Compound  Symmetry  Functional  Result  measured
zinc blende cobalt mononitride  -  PET-OMat-S (machine-learned potential)  Hill shear modulus 32.68 GPa; E_VRH 93.78 GPa; elastic constant C11 277.3 GPa; elastic constant C12 222.1 GPa; elastic constant C44 36.56 GPa; ν (Hill average) 0.435  -
Zn3CdS3Se  Amm2  LDA  Hill shear modulus 28.86 GPa; E_VRH 76.77 GPa; ν (Hill average) 0.330; longitudinal wave speed cL in a polycrystal 4.852 km/s; polycrystalline transverse sound velocity 2.444 km/s  -
LiNa₂CuTe₂ (lithium sodium copper telluride)  P6̄m2, no. 187  PET-OMat-S (machine-learned potential)  Hill shear modulus 15.97 GPa; E_VRH 39.79 GPa; elastic constant C11 77.38 GPa; elastic constant C12 28.36 GPa; elastic constant C13 12.62 GPa; elastic constant C33 22.44 GPa  -
TiTaMoCo9  P4mm  EAM (force field)  Hill shear modulus 56.29 GPa; E_VRH 152.4 GPa; elastic constant C11 204.3 GPa; elastic constant C12 158.7 GPa; elastic constant C13 158.7 GPa; elastic constant C33 203.1 GPa  -
TiPtPd₂Si₄ (titanium platinum palladium silicide)  Pm, no. 6  PET-OMAD-S (machine-learned potential)  Hill shear modulus 42.82 GPa; E_VRH 117.0 GPa  -
Na₂TaNbO₆ (sodium tantalum niobium oxide)  R3, no. 146  MACE-MPA-0 (machine-learned potential)  Hill shear modulus 57.64 GPa; E_VRH 147.3 GPa; elastic constant C11 208.4 GPa; elastic constant C12 68.79 GPa; elastic constant C13 64.15 GPa; elastic constant C33 186.7 GPa  -
face-centered cubic copper  -  EAM (force field)  Hill shear modulus 47.96 GPa; E_VRH 128.9 GPa; elastic constant C11 170.0 GPa; elastic constant C12 121.8 GPa; elastic constant C44 75.81 GPa; ν (Hill average) 0.344  shear modulus = 48.3 GPa (293 K, isotropic aggregate), Young's modulus = 124 GPa (wire), C11 = 170.2 GPa (single crystal), C12 = 122 GPa (cubic, single crystal, 298 K, adiabatic), C44 = 75.4 GPa (cubic, single crystal, 298 K), Poisson's ratio = 0.33 (polycrystal, cast)
GaAlS₃ (gallium aluminum sulfide)  R3̄, no. 148  SevenNet-l3i5 (machine-learned potential)  Hill shear modulus 27.48 GPa; E_VRH 74.84 GPa; elastic constant C11 152.7 GPa; elastic constant C12 77.70 GPa; elastic constant C13 50.01 GPa; elastic constant C33 151.9 GPa  -